Calculated properties

orthorhombic CoNiCu (space group #44), (100) slab, 6.1 Å thick layer / PBEsol / theoretical bandgap: 0.00 eV